{"compound": "the gas-phase reaction Sn(NCO)4 → Sn(NCO)3 + NCO", "method": "a collision-limit estimate on CCSD(T)//PBE0-D3(BJ)", "remark": "not checked against measurements", "maximum possible log10 k∞ at 200 °C, k∞ in s⁻¹": -21.2, "maximum possible log10 k∞ at 300 °C, k∞ in s⁻¹": -14.4, "maximum possible log10 k∞ at 400 °C, k∞ in s⁻¹": -9.5}
{"compound": "the gas-phase reaction NbF4(NCO) → NbF4 + NCO", "method": "a collision-limit estimate on PBE0-D3(BJ)", "remark": "not checked against measurements", "maximum possible log10 k∞ at 200 °C, k∞ in s⁻¹": -22.2, "maximum possible log10 k∞ at 300 °C, k∞ in s⁻¹": -15.0, "maximum possible log10 k∞ at 400 °C, k∞ in s⁻¹": -10.0}
{"compound": "gas-phase reaction YCl3(SMe2) → YCl3 + Me2S", "method": "a collision-limit estimate on ωB97M-V//PBE0-D3(BJ)", "remark": "not checked against measurements", "maximum possible log10 k∞ at 200 °C, k∞ in s⁻¹": 4.4, "maximum possible log10 k∞ at 300 °C, k∞ in s⁻¹": 6.7, "maximum possible log10 k∞ at 400 °C, k∞ in s⁻¹": 8.4}
{"compound": "the gas-phase reaction TiCl3(OSiMe3) → TiCl3 + OSiMe3", "method": "a collision-limit estimate on CCSD(T)//PBE0-D3(BJ)", "remark": "not checked against measurements", "maximum possible log10 k∞ at 200 °C, k∞ in s⁻¹": -34.9, "maximum possible log10 k∞ at 300 °C, k∞ in s⁻¹": -25.6, "maximum possible log10 k∞ at 400 °C, k∞ in s⁻¹": -19.0}
{"compound": "gas-phase reaction Mo(CO)5(CNMe) → Mo(CO)5 + CNMe", "system": "CNMe: methyl isocyanide", "method": "a collision-limit estimate on PBE0-D3(BJ)", "remark": "not checked against measurements", "maximum possible log10 k∞ at 200 °C, k∞ in s⁻¹": -2.5, "maximum possible log10 k∞ at 300 °C, k∞ in s⁻¹": 1.2, "maximum possible log10 k∞ at 400 °C, k∞ in s⁻¹": 3.8}
{"compound": "gas-phase reaction SbCl2(NEtMe) → SbCl2 + NEtMe", "method": "a collision-limit estimate on CCSD(T)//PBE0-D3(BJ)", "remark": "not checked against measurements", "maximum possible log10 k∞ at 200 °C, k∞ in s⁻¹": -6.9, "maximum possible log10 k∞ at 300 °C, k∞ in s⁻¹": -2.3, "maximum possible log10 k∞ at 400 °C, k∞ in s⁻¹": 1.0}
{"compound": "gas-phase reaction [TaCl5]2 → 2 TaCl5", "method": "a collision-limit estimate on ωB97M-V//PBE0-D3(BJ)", "remark": "not checked against measurements; at the collision or kT/h limit", "maximum possible log10 k∞ at 300 °C, k∞ in s⁻¹": 13.1}
{"compound": "gas-phase reaction ReI → Re + I", "method": "a collision-limit estimate on r2SCAN-D4//PBE0-D3(BJ)", "remark": "not checked against measurements; a ground state's spin is unsure", "maximum possible log10 k∞ at 200 °C, k∞ in s⁻¹": -12.9, "maximum possible log10 k∞ at 300 °C, k∞ in s⁻¹": -8.3, "maximum possible log10 k∞ at 400 °C, k∞ in s⁻¹": -5.0}
{"compound": "gas-phase reaction ZrCl → Zr + Cl", "method": "a collision-limit estimate on ωB97M(2)//PBE0-D3(BJ)", "remark": "not checked against measurements; spin-orbit coupling is treated only roughly; a ground state's spin is unsure", "maximum possible log10 k∞ at 200 °C, k∞ in s⁻¹": -35.3, "maximum possible log10 k∞ at 300 °C, k∞ in s⁻¹": -26.6, "maximum possible log10 k∞ at 400 °C, k∞ in s⁻¹": -20.4}
{"compound": "gas-phase reaction GaCl2(SH) → GaCl2 + SH", "method": "a collision-limit estimate on ωB97M-V//PBE0-D3(BJ)", "remark": "not checked against measurements", "maximum possible log10 k∞ at 200 °C, k∞ in s⁻¹": -19.1, "maximum possible log10 k∞ at 300 °C, k∞ in s⁻¹": -12.7, "maximum possible log10 k∞ at 400 °C, k∞ in s⁻¹": -8.3}
{"compound": "gas-phase reaction [GaI]2 → 2 GaI", "method": "a collision-limit estimate on PBE0-D3(BJ)", "remark": "not checked against measurements", "maximum possible log10 k∞ at 200 °C, k∞ in s⁻¹": 7.7, "maximum possible log10 k∞ at 300 °C, k∞ in s⁻¹": 9.2, "maximum possible log10 k∞ at 400 °C, k∞ in s⁻¹": 10.2}
{"compound": "the gas-phase reaction MnF2 → MnF + F", "method": "a collision-limit estimate on ωB97M(2)//PBE0-D3(BJ)", "remark": "not checked against measurements", "maximum possible log10 k∞ at 200 °C, k∞ in s⁻¹": -41.9, "maximum possible log10 k∞ at 300 °C, k∞ in s⁻¹": -31.7, "maximum possible log10 k∞ at 400 °C, k∞ in s⁻¹": -24.5}
{"compound": "the gas-phase reaction GaCl3(PH3) → GaCl3 + PH3", "method": "a collision-limit estimate on ωB97M-V//PBE0-D3(BJ)", "remark": "not checked against measurements", "maximum possible log10 k∞ at 200 °C, k∞ in s⁻¹": 10.2, "maximum possible log10 k∞ at 300 °C, k∞ in s⁻¹": 11.4, "maximum possible log10 k∞ at 400 °C, k∞ in s⁻¹": 12.2}
{"compound": "the gas-phase reaction AlBr3(NH2Me) → AlBr3 + MeNH2", "method": "a collision-limit estimate on CCSD(T)//PBE0-D3(BJ)", "remark": "not checked against measurements", "maximum possible log10 k∞ at 200 °C, k∞ in s⁻¹": -0.7, "maximum possible log10 k∞ at 300 °C, k∞ in s⁻¹": 2.6, "maximum possible log10 k∞ at 400 °C, k∞ in s⁻¹": 4.9}
{"compound": "gas-phase reaction Hf(MeCp)(NMe2)3 → Hf(MeCp)(NMe2)2 + NMe2", "method": "a collision-limit estimate on r2SCAN-D4//PBE0-D3(BJ)", "remark": "not checked against measurements", "maximum possible log10 k∞ at 200 °C, k∞ in s⁻¹": -18.2, "maximum possible log10 k∞ at 300 °C, k∞ in s⁻¹": -11.6, "maximum possible log10 k∞ at 400 °C, k∞ in s⁻¹": -6.9}
{"compound": "the gas-phase reaction GaH3(thf) → GaH3 + THF", "system": "thf: tetrahydrofuran", "method": "a collision-limit estimate on PBE0-D3(BJ)", "remark": "not checked against measurements", "maximum possible log10 k∞ at 200 °C, k∞ in s⁻¹": 9.4, "maximum possible log10 k∞ at 300 °C, k∞ in s⁻¹": 10.7, "maximum possible log10 k∞ at 400 °C, k∞ in s⁻¹": 11.5}